Computed values

r²SCAN run on amorphous In-Zn-O with In:Zn = 1:3, O atom (bonded to 2 In and 1 Zn; 3.59 Å from the defect) at an O vacancy holding one H (charge -1; as H on metal; the missing O was bonded to 3 In and 1 Zn; nearest metals In at 1.6 Å, In at 2.0 Å, Zn at 2.3 Å, In at 2.7 Å and In at 3.6 Å) (remark: such values missed their lab check; a learned potential made the glass; it may ionize in a larger cell; metals trap two of the electrons, and in HSE06 such forms are almost never as stable as charge +1) finished: quadrupole coupling C_Q of ¹⁷O = 4.87 MHz, field-gradient asymmetry η = 0.19
HSE06 on r²SCAN geometries run on amorphous In-Ga-Zn oxide (In:Ga:Zn = 4:1:1), O atom (bonded to 1 In and 2 Ga; 3.24 Å from the defect) at an O vacancy holding one H (charge -1; as H on metal; the missing O was bonded to 2 In, 1 Ga and 1 Zn; nearest metals In at 1.7 Å, Ga at 1.8 Å, Zn at 2.3 Å, In at 2.5 Å and Zn at 3.8 Å) (remark: such values missed their lab check; a learned potential made the glass; metals trap two of the electrons, and in HSE06 such forms are almost never as stable as charge +1) finished: quadrupole coupling C_Q of ¹⁷O = 5.75 MHz
HSE06 on r²SCAN geometries run on amorphous Ga-Zn-O with Ga:Zn = 1:1, O atom (bonded to 2 Ga and 1 Zn; 3.91 Å from the defect) at an O vacancy holding two H (charge +2; as one H on metal and a hydroxyl; the missing O was bonded to 2 Ga and 1 Zn; nearest metals Ga at 1.7 Å, Ga at 1.9 Å, Zn at 2.3 Å, Zn at 2.7 Å and Ga at 3.4 Å) (remark: such values missed their lab check; a learned potential made the glass) finished: quadrupole coupling C_Q of ¹⁷O = 5.18 MHz
r²SCAN run on amorphous In-Zn-O with In:Zn = 1:2, O atom (bonded to 1 In and 3 Zn; 3.03 Å from the defect) at two interstitial H from a split H2 (charge 0; as one H on metal and a hydroxyl; the metals nearest to either H are Zn at 1.6 Å, Zn at 2.4 Å, Zn at 2.4 Å, Zn at 2.5 Å and In at 2.6 Å) (remark: such values missed their lab check; a learned potential made the glass) finished: quadrupole coupling C_Q of ¹⁷O = -1.11 MHz, field-gradient asymmetry η = 0.88
HSE06 on r²SCAN geometries run on a-In–Ga–Zn–O with cation ratio In:Ga:Zn = 1:4:1, O atom (bonded to 1 Ga and 2 Zn at 1.83 to 1.97 Å), defect-free, quenched sample 8 (remark: such values missed their lab check; a learned potential made the glass; the sign means little, as η is near 1) finished: quadrupole coupling C_Q of ¹⁷O = 5.22 MHz
r²SCAN run on a-In–Ga–Zn–O with cation ratio In:Ga:Zn = 10:1:1, O atom (bonded to 4 In; 3.43 Å from the defect) at interstitial H (charge +1; as a hydroxyl; nearest metals Zn at 2.5 Å, In at 2.8 Å, In at 2.9 Å, In at 2.9 Å and In at 3.0 Å) (remark: such values missed their lab check; a learned potential made the glass) finished: quadrupole coupling C_Q of ¹⁷O = -3.14 MHz, field-gradient asymmetry η = 0.27
r²SCAN run on InGaZnO₄ quenched into the amorphous state at 3 K ps⁻¹, O atom (bonded to 3 Ga; 3.31 Å from the defect) at an O vacancy (charge +2; the missing O was bonded to 1 In and 1 Ga; nearest metals In at 2.3 Å, Zn at 2.9 Å, Ga at 3.1 Å, In at 3.2 Å and In at 3.3 Å) (remark: such values missed their lab check; a learned potential made the glass; includes a lasting rearrangement of the glass) finished: quadrupole coupling C_Q of ¹⁷O = 4.37 MHz, field-gradient asymmetry η = 0.39
r²SCAN run on amorphous Ga-Zn oxide (Ga:Zn = 5:1), O atom (bonded to 3 Ga; 3.76 Å from the defect) at interstitial H (charge +1; as a hydroxyl; nearest metals Ga at 2.3 Å, Ga at 2.4 Å, Ga at 2.6 Å, Zn at 2.6 Å and Ga at 3.1 Å) (remark: such values missed their lab check; a learned potential made the glass) finished: quadrupole coupling C_Q of ¹⁷O = 5.63 MHz, field-gradient asymmetry η = 0.11
HSE06 on r²SCAN geometries run on amorphous In-Ga-Zn oxide (In:Ga:Zn = 3:2:1), O atom (bonded to 3 In and 1 Ga; 3.57 Å from the defect) at interstitial H (charge +1; as a hydroxyl; nearest metals In at 2.6 Å, In at 2.6 Å, Ga at 2.6 Å, Ga at 2.7 Å and In at 3.0 Å) (remark: such values missed their lab check; a learned potential made the glass) finished: quadrupole coupling C_Q of ¹⁷O = -2.70 MHz
HSE06 on r²SCAN geometries run on amorphous In-Ga-O with In:Ga = 1:2, O atom (bonded to 3 In and 1 Ga; 3.90 Å from the defect) at an O vacancy holding two H (charge +2; as one H on metal and a hydroxyl; the missing O was bonded to 3 Ga; nearest metals Ga at 2.0 Å, Ga at 2.1 Å, Ga at 2.3 Å, Ga at 2.8 Å and Ga at 3.1 Å) (remark: such values missed their lab check; a learned potential made the glass) finished: quadrupole coupling C_Q of ¹⁷O = 1.46 MHz
r²SCAN run on a-In–Ga–Zn–O with cation ratio In:Ga:Zn = 2:1:1, O atom (bonded to 1 In, 1 Ga and 1 Zn; 2.79 Å from the defect) at interstitial H (charge -1; as H on metal; nearest metals Ga at 1.6 Å, In at 2.6 Å, Ga at 2.7 Å, Zn at 2.7 Å and Ga at 2.8 Å) (remark: such values missed their lab check; a learned potential made the glass; usually not the lowest form at this charge) finished: quadrupole coupling C_Q of ¹⁷O = 5.63 MHz, field-gradient asymmetry η = 0.20
HSE06 on r²SCAN geometries run on amorphous In-Ga-O with In:Ga = 2:1, O atom (bonded to 2 In and 1 Ga; 2.14 Å from the defect) at an O vacancy (charge +2; the missing O was bonded to 2 In and 1 Ga; nearest metals Ga at 2.0 Å, In at 2.0 Å, In at 2.5 Å, In at 3.4 Å and In at 3.4 Å) (remark: such values missed their lab check; a learned potential made the glass) finished: quadrupole coupling C_Q of ¹⁷O = 6.17 MHz